Simulation summary

a single gas-phase pair of neutral Mo atoms (lowest electronic state found, relative to the separated-atom limit) was studied in scalar-relativistic LDA (remark: not checked against measurements), where its interaction potential at an internuclear distance of 1.3 Å equals 29.80 eV, its interaction potential at an internuclear distance of 1.4 Å equals 13.60 eV, its interaction potential at an internuclear distance of 1.5 Å equals 3.944 eV, its interaction potential at an internuclear distance of 1.6 Å equals -1.566 eV, its interaction potential at an internuclear distance of 1.8 Å equals -5.758 eV and its interaction potential at an internuclear distance of 2 Å equals -5.804 eV.
dicobalt hexacarbonyl tert-butylacetylene adsorbed on bare TiN(100) (coverage 0.56 per nm², intact) was studied in vdW-DF2 (remark: the same calculation in r2SCAN+rVV10 missed its lab check; partly dissociated, with a bond stretched by over 18%), where its electronic adsorption energy ΔE_ads, exothermic negative equals -1.95 eV.
dissociative electron attachment to gas-phase LaH₂(NH₂) yielding H⁻ and LaH(NH₂) was studied in r²SCAN-D4//ωB97X-D3(BJ) (remark: not checked against measurements), where its thermochemical threshold at 0 K equals 2.17 eV.
Within ωB97M-V/SMD//B3LYP-D4, the aqueous cleavage of the Ge-Ge bond of Ge(GeH3)(OH)2-GeH3 (a cluster model of germanium) by water (helped by H3PO4) (3 further explicit waters, etchant at 1 mol/L, direct path with no adduct) (remark: this method missed its lab check; the change with temperature is unreliable; ωB97M-V's barriers for Ge and SiGe are far above those from measured etch rates) is found to have a Gibbs energy of activation at 80 °C taken as the largest increase from the reactants or any preceding minimum of 154.6 kJ mol⁻¹, a per-bond log10 TST rate (rate in s⁻¹) for 1 M etchant at T = 80 °C of -10.0, a Gibbs energy of activation at 160 °C taken as the largest increase from the reactants or any preceding minimum of 171.8 kJ mol⁻¹ and a per-bond log10 TST rate (rate in s⁻¹) for 1 M etchant at T = 160 °C of -7.8.